DFT results

Calculations on Au5Sc4Zr in Pmmm with DFT-r2SCAN yield a magnetic moment per atom of 0.08 μB per atom.
Calculations on InY3 in Immm with DFT-r2SCAN yield a magnetic moment per atom of 0.00 μB per atom.
With DFT-r2SCAN, we obtain for Co2FeZr in R-3m a magnetic moment per atom of 1.13 μB per atom.
Calculations on Ba5O13P3 in P63/m with DFT-r2SCAN yield a magnetic moment per atom of 0.00 μB per atom.
With DFT-r2SCAN, we obtain for Hf3Ti2Sb3 in P63/mcm a magnetic moment per atom of 0.00 μB per atom.
Calculations on I6Na2NpRb in R3 with r²SCAN+U yield a magnetic moment per atom of 0.40 μB per atom.
Calculations on Ba2O6PaPu in P21/c with DFT-r2SCAN yield a magnetic moment per atom of 0.50 μB per atom.
Calculations on Ba2SrMgO in P4/mmm with r²SCAN+rVV10 yield a magnetic moment per atom of 0.00 μB per atom.